{"compound": "orthorhombic CrSbO4", "space_group": "Cmmm", "method": "CHGNet 0.3.0 (machine-learned potential)", "mean atomic volume [Å³ per atom]": 11.3}
{"compound": "La3RhPd2Ga3", "space_group": "P-62m", "method": "GGA-PBEsol", "mean atomic volume [Å³ per atom]": 20.6}
{"compound": "trigonal Ni2CuAl3", "space_group": "P3m1", "method": "MACE-MPA-0 (machine-learned potential)", "mean atomic volume [Å³ per atom]": 13.1}
{"compound": "tetragonal Y4Ni3Pt", "space_group": "P4/mmm", "method": "GGA-PBEsol", "mean atomic volume [Å³ per atom]": 19.1}
{"compound": "tetragonal CdHfO3", "space_group": "I4/mcm", "method": "optPBE-vdW", "mean atomic volume [Å³ per atom]": 13.1}
{"compound": "PbHg3Te4", "space_group": "P-43m", "method": "DFT-LDA", "mean atomic volume [Å³ per atom]": 36.4}
{"compound": "orthorhombic Ir3Co4", "space_group": "Immm", "system": "at 3 GPa", "method": "SevenNet-0 (machine-learned potential)", "mean atomic volume [Å³ per atom]": 12.3}
{"compound": "orthorhombic WReTe4", "space_group": "Pmmn", "method": "rev-vdW-DF2", "mean atomic volume [Å³ per atom]": 25.8}